Formula	Space group	Case	Functional	Remark	Result
amorphous oxide of In and Ga in the atomic ratio 1:1	-	In atom (bonded to 5 O; 3.94 Å from the defect) at interstitial H (charge -1; as H on metal; nearest metals Ga at 1.6 Å, In at 2.0 Å, Ga at 2.7 Å, In at 2.7 Å and Ga at 3.3 Å)	DFT-r2SCAN	such values missed their lab check, which had only other elements; a learned potential made the glass; usually not the lowest form at this charge	quadrupole coupling constant C_Q of ¹¹⁵In -240 MHz; EFG asymmetry parameter η 0.43
amorphous mixed oxide of indium, gallium and zinc in the atomic proportions 2:3:1	-	Ga atom (bonded to 4 O; 2.99 Å from the defect) at interstitial H (charge +1; as a hydroxyl; nearest metals Ga at 2.3 Å, Ga at 2.6 Å, In at 2.6 Å, In at 3.0 Å and Ga at 3.0 Å)	HSE06 on r2SCAN geometries	such values missed their lab check; a learned potential made the glass; the sign means little, as η is near 1	⁷¹Ga QCC (C_Q) 8.4 MHz
A-type La2O3	-	titanium incorporated on the lanthanum sublattice (Ti_La), net spin 1 μB at charge 0 and 0 μB at charge -1, in a metastable form at charge -1	DFT-r2SCAN	the host itself traps this carrier about as well; this method missed its lab check	acceptor ionization energy (0/−1) 4.20 eV; (0/−1) level's depth below the conduction band minimum 0.03 eV
monoclinic ZrO2	P21/c	Si on Zr's site next to Si on Zr's site, charge -1, spin 1/2, about C1 symmetry, nucleus: Zr with 7 O at 2.07 to 2.26 Å, 3.37 Å from the atom with the most spin	DFT-HSE06	hardly checked against measurements for such a metal; this charge is never the stable one; much of the isotropic part may be the PAW potential's error; the isotropic part is numerically unsure by about 3 MHz; the orbital term is left out, and may be large; the isotropic part lacks core polarization	⁹¹Zr hyperfine interaction tensor eigenvalue closest to zero 9.63 MHz; intermediate-magnitude principal value of the ⁹¹Zr hyperfine tensor 22.8 MHz; largest-magnitude principal value of the ⁹¹Zr hyperfine tensor 25.8 MHz
reaction Al(Me-amd)Cl2* → AlCl2* + Me-amd* on Al/Cu-terminated η2-CuAl(001) (axes b < c < a)	-	Me-amd: N,N'-dimethylacetamidinate	r2SCAN+rVV10//rev-vdW-DF2	the same calculation in rev-vdW-DF2 missed its lab check	E_a from the adsorbed reactant 0.25 eV; energy of the activated complex relative to the reactant in the gas phase -1.94 eV
splitting of surface-bound Si3H8 into adsorbed SiH3SiH2SiH2 and one hydrogen adatom on the silicon-terminated (111) face of CoSi2 precovered with 9.0 chlorine atoms per square nanometer	-	1.12 nm² cell	RPBE//rev-vdW-DF2	the surface itself rearranges; the layer rearranges into a higher form than its reference, and a lower one may exist; may include a further rebuilding of the surface; a lower path may have been missed	transition-state energy relative to the separately adsorbed products 1.30 eV; energy of the activated complex relative to the reactant in the gas phase 3.22 eV
Nb4N3	I4/mmm	Ca migration by the vacancy mechanism, on Nb's site, paired with a vacancy of Nb	RPBE on r2SCAN geometries	the same calculation in r2SCAN missed its lab check	activation energy for diffusion with a frozen-in vacancy concentration 3.24 eV
perovskite GdScO3	-	(110) film at 0% biaxial strain, space group P-1, pseudocubic axes a ≤ b	PBEsol on r2SCAN+rVV10 geometries	this method missed its lab check	a-axis high-frequency permittivity ε_∞ 4.93; high-frequency dielectric constant along b 4.67; high-frequency relative permittivity parallel to the c axis 4.94
a single Ru adatom on two layers of pseudomorphic Ag on W(110)	-	-	transition-state theory on RPBE with r2SCAN+rVV10's prefactor	not checked against measurements; the added element's arrangement is assumed	k_hop per path along the easiest direction (T = 25 °C) 1.2e+07 s⁻¹; k_hop per path along the easiest direction (T = 100 °C) 1.4e+08 s⁻¹
O-covered Mo(110) (0.50 ML, threefold sites, 2×1)	-	N atom (in C9H24HfN3; bonded to 2 C and Hf, and to Mo of the surface) of reacted Hf(NEtMe)4 (split into C9H24HfN3 (on Mo and O) and C3H8N (on Mo)), coverage 0.55 per nm²	r2SCAN ΔSCF on r2SCAN+rVV10 geometries	its lab check passed, but had no case like this; other products may be lower	N 1s BE (vs. E_F, one-point calibration to experiment) 398.07 eV
aqueous [Co(C2O4)2(H2O)2]⁻	-	octahedral, singlet, ligand bound by 4 carboxyl O; ligand, in any protonation state: oxalate	ωB97M-V/SMD//B3LYP-D4 with no outer waters	-	min. Wiberg BO for Co–O(carboxyl) 0.38; maximum bond order (Wiberg) between Co and a coordinated carboxyl O 0.43; Co–OH2 Wiberg bond index 0.28
(0001)-oriented wurtzite-phase ZnO, surface-hydroxylated to 5.6 bridging OH groups/nm²	-	N atom (in C5H14NOSn; bonded to 2 C and Sn, and to Zn of the surface) of the adsorbed product of the step O-Sn(iPr)(NMe2)2* + H2O → O-Sn(iPr)(NMe2)(OH)* + HNMe2 (earlier: Sn(iPr)(NMe2)3 binds at O-H and loses NMe2 as HNMe2), coverage 0.92 per nm²	r2SCAN on r2SCAN+rVV10 geometries	the slab has an unscreened polarization field; the product may have lower forms	ground-state Bader charge of N -1.21 e; final-state Bader charge of N, including the core-hole charge -1.19 e; Bader electrons gained by the adsorbate upon core-hole creation (overestimates the charge transfer) 0.28
second transition state in the aqueous cleavage of the Si-Si bond of SiH(OSiH3)2-SiH3 (a cluster model of silicon's native oxide) by water (helped by H3PO4)	-	3 further explicit waters, etchant at 1 mol/L, associative path; at this point: Si-Si breaks and 2 H transfers	ωB97M-V/SMD//B3LYP-D4	-	WBI of the Si–Si bond to the leaving group 0.29; intrinsic atomic orbital partial charge on the central silicon atom 1.56 e; intrinsic atomic orbital (IAO) charge of the departing silicon -0.22 e
α-cristobalite SiO2(101) at 4.9 NH2/nm²	-	etch step (*O)SiF3 + HF(g) + HF(g) → *OH + HF(g) + SiF4(g) (HF breaking the last Si-O back bond, with a second HF as the proton's relay; once the site has reacted with 2 HF), 1.63 nm² cell	HSE06-D3(BJ)//r2SCAN+rVV10 with a ωB97M-V cluster correction	r2SCAN+rVV10 missed its lab check on barriers; a higher saddle may lie on the way; a lower path may exist; the surface is metastable, as it has a lower form	barrier height relative to the separated reactants 0.52 eV; transition-state energy relative to the adsorbed products 1.40 eV
cubic BaF2	Fm-3m	fluorite-type structure, in tension along [100], other stresses relaxed	DFT-r2SCAN	past the first instability in r2SCAN	tensile Cauchy stress σ at a strain of 32.5% 24.4 GPa; tensile Cauchy stress σ at a strain of 35% 25.8 GPa; tensile Cauchy stress σ at a strain of 37.5% 27.0 GPa; tensile Cauchy stress σ at a strain of 40% 27.9 GPa; tensile Cauchy stress σ at a strain of 42.5% 28.6 GPa; tensile Cauchy stress σ at a strain of 45% 29.1 GPa
F_O in amorphous In-Ga-Zn-O (In:Ga:Zn = 1:3:6)	-	at an O site originally bonded to Zn at 1.93 Å, Zn at 1.98 Å, Zn at 2.00 Å, Zn at 2.11 Å	HSE06 (relaxed in HSE06)	a learned potential made the glass; not checked against measurements; one site in one model	Fermi level, counted upwards from the conduction band minimum, at which the ion takes two electrons and parts into a neutral O vacancy and a distant ion (charge +1) 0.47 eV
ZnTe	F-43m	Cl on Te's site next to interstitial H, in its lowest form at each charge	DFT-HSE06	not checked against measurements	lowest eigenvalue of the elastic dipole tensor in charge state 0 (positive for lattice expansion) -5.1 eV; middle principal value of the elastic dipole tensor P_ij at q = 0 (positive = expands the crystal) -0.3 eV; P_1 in the 0 charge state (elastic dipole principal values ordered P_1 ≥ P_2 ≥ P_3, positive for dilatation of the crystal) 3.2 eV
ordered Hf0.5Zr0.5O2	Pc	complex formed by fluorine incorporated on the oxygen sublattice and lanthanum incorporated on the zirconium sublattice (F_O–La_Zr), polar orthorhombic phase, Hf and Zr in alternate (001) planes, charge 0, on the O site with 2 Zr at 2.04 to 2.16 Å and 1 Hf at 2.13 Å, atom: F with 1 Hf at 2.11 Å, 1 Zr at 2.21 Å, 1 La at 2.27 Å and 4 O at 2.33 to 2.70 Å, part of the defect	r2SCAN ΔSCF	such values missed their lab check, which had only other elements	F 1s XPS chemical shift vs. F on the O site (q = +1) -0.06 eV; initial-state contribution to the F 1s core-level shift relative to substitutional F on the O site in charge state +1 -0.12 eV; final-state contribution to the F 1s core-level shift relative to F on the O site in charge state +1 0.06 eV
gas-phase oxidative addition RhCp + H2S → RhHCp(SH)	-	-	PW6B95-D3(BJ)//ωB97X-D3(BJ)	the same calculation in ωB97M-V missed its lab check on transition metals' reaction enthalpies	enthalpy change of the reaction at 298 K -189.4 kJ/mol
beta-Si3N4	-	complex formed by hafnium incorporated on the silicon sublattice and magnesium incorporated on the silicon sublattice (Hf_Si–Mg_Si), charge -1, spin 1/2, about Cs symmetry, nucleus: Si with 4 N at 1.73 to 1.75 Å, 3.23 Å from the atom with the most spin, mean of 2 alike	DFT-HSE06	-	net unpaired spin inside the atomic Voronoi polyhedron -0.001 electrons; l = 1 component of the spin population in the atom's PAW sphere -0.001 electrons
hydroxyl-terminated monoclinic HfO2(-111) with 2.3 terminal and 2.3 bridged OH per nm²	-	band of the bend of OH bonded to two Hf (mixed with the bend of CH bonded to two C and Ru; the 2nd highest in wavenumber of 4 such; one mode per cell) at the reacting site after the step O-H* + RuCp2 → O-Ru(C5H5)* + CpH, 1.3 nm² cell	r2SCAN+rVV10	the product may have lower forms	relative contribution of the named vibration to the band 75 %
gaseous GeCl2(NMe3)	-	name: dichloro(trimethylamine)germanium	binary-encounter-Bethe (BEB) theory on G0W0 levels//ωB97X-D3(BJ)	not checked against measurements	electron-impact ionisation rate coefficient for Maxwellian electrons at kT = 2 eV 6.8e-16 m³/s; electron-impact ionisation rate coefficient for Maxwellian electrons at kT = 3 eV 5.3e-15 m³/s; electron-impact ionisation rate coefficient for Maxwellian electrons at kT = 5 eV 3.3e-14 m³/s; electron-impact ionisation rate coefficient for Maxwellian electrons at kT = 10 eV 1.6e-13 m³/s
hexagonal NbN	P-6m2	titanium diffusion via vacancies, on Nb's site, paired with a vacancy of Nb	RPBE on r2SCAN geometries	not checked against measurements	binding energy of the solute–vacancy pair (positive values mean binding) 0.16 eV
amorphous In-Ga-Zn oxide (In:Ga:Zn = 4:1:1)	-	H atom (neighbours Zn at 1.69 Å (which has 4 O), In at 1.80 Å (5 O); nearest O at 2.62 and 2.81 Å) at interstitial H (charge -1; as H on metal; nearest metals Zn at 1.7 Å, In at 1.8 Å, Ga at 2.8 Å, In at 3.3 Å and In at 3.4 Å)	HSE06 on r2SCAN geometries	such values missed their lab check, which had only other elements; a learned potential made the glass; usually not the lowest form at this charge	quadrupolar coupling C_Q(²H) 0.067 MHz; EFG asymmetry parameter η 0.40
amorphous mixed oxide of indium, gallium and zinc in the atomic proportions 5:1:3	-	O atom (bonded to 3 In and 1 Ga; 3.95 Å from the defect) at interstitial H (charge +1; as a hydroxyl; nearest metals In at 2.5 Å, In at 2.6 Å, Zn at 2.6 Å, In at 2.7 Å and Zn at 2.7 Å)	HSE06 on r2SCAN geometries	such values missed their lab check; a learned potential made the glass	¹⁷O QCC (C_Q) 1.41 MHz
amorphous In-Ga oxide (In:Ga = 1:5)	-	nearest metal to an H on metal at an O vacancy holding two H (charge 0)	HSE06 on r2SCAN geometries	such values missed their lab check; a learned potential made the glass; some sites include a lasting rearrangement of the glass	⁷¹Ga QCC magnitude (C_Q), avg. of 16 sites where the metal is Ga 22.8 MHz; ⁷¹Ga QCC magnitude (C_Q), min. of 16 sites where the metal is Ga 10.8 MHz; upper end of the range of unsigned ⁷¹Ga quadrupole couplings C_Q at 16 such gallium sites 35.1 MHz; 1σ width of the distribution of ⁷¹Ga quadrupolar coupling magnitudes C_Q over 16 sites where that atom is gallium 7.6 MHz; mean magnitude of the ⁷¹Ga quadrupole coupling constant C_Q over the 5 sites bonded to 3 O and 1 H 24.3 MHz; mean magnitude of the ⁷¹Ga quadrupole coupling constant C_Q over the 10 sites bonded to 4 O and 1 H 21.0 MHz
YAG (Y3Al5O12)	-	gold incorporated on the yttrium sublattice (Au_Y)	G₀W₀@r2SCAN + r2SCAN relaxation energies	spin-orbit coupling matters here, and is left out; less sure for a partly filled d or f shell; the host's gap may be too narrow; not converged with the cell's size; not checked against measurements	acceptor ionization energy (0/−1) 2.83 eV; (−1/−2) level relative to the valence band maximum 4.13 eV
aqueous-phase ligand substitution step [TiO(C6H4O2)(OH)2]²⁻ + C6H6O2 ⇄ [Ti(C6H4O2)2(OH)2]²⁻ + H2O	-	ligand, in any protonation state: catecholate	ωB97M-V/SMD//B3LYP-D4 with no outer waters	not checked against measurements, and ωB97M-V/SMD's mean absolute error on binding constants is 9.3 log units	base-10 logarithm of the equilibrium constant at 25 °C 9.2; Δ_rG⦵(25 °C) -52.5 kJ/mol
rock-salt MgO	-	complex formed by fluorine incorporated on the oxygen sublattice and titanium incorporated on the magnesium sublattice (F_O–Ti_Mg), charge 0, spin 3/2, about Cs symmetry, nucleus: Ti with 5 O at 2.22 to 2.23 Å and 1 F at 2.28 Å, part of the defect and with the most spin	PBEsol on HSE06 geometries	transition-metal guests' couplings missed their lab check; the orbital term is left out, and may be large	axial component of the ⁴⁷Ti hyperfine tensor, (A∥ − a_iso)/2 -0.69 MHz
zinc-blende GaAs	-	complex formed by oxygen incorporated on the arsenic sublattice and the hydrogen interstitial (O_As–H_i), net spin 0 μB at charge +2 and 1 μB at charge +1	DD-r2SCAN	one charge is never the lowest (negative U); other motions may carry the capture; one vibration describes it poorly; such barriers missed their lab check, and real ones can be far lower	Marcus barrier for electron capture in charge state +2 0.04 eV
reaction Sc(MeCp)2* → Sc(cyclo[C(CH2)CHCHCHCH])(MeCp)* + H* on Sc/Si-terminated ScSi(010) (axes c < a < b)	-	-	harmonic transition-state theory on rev-vdW-DF2	this method missed its lab check on barriers; the barrier may be too low, as DFT didn't follow the whole path	300 °C reverse rate constant per site at unit coverages, log10(k/s⁻¹) 3.1
reaction Ru(C2H5)Cp(CO)2* → RuCp(CO)2* + C2H5* on Ru(10-15) precovered with 8.9 O per nm²	-	1.69 nm² cell	harmonic transition-state theory on optB88-vdW//rev-vdW-DF2	the same calculation in rev-vdW-DF2 missed its lab check on clean surfaces' barriers; the layer rearranges into a higher form than its reference, and a lower one may exist; the layer has a lower arrangement that the search missed; the program warned about an electronic state; the search may have missed a lower arrangement of the layer; may be too fast, as any rise to the separated fragments isn't counted	decadic logarithm of the forward rate coefficient in s⁻¹ at 200 °C 2.5; decadic logarithm of the forward rate coefficient in s⁻¹ at 300 °C 4.6; decadic logarithm of the forward rate coefficient in s⁻¹ at 400 °C 6.0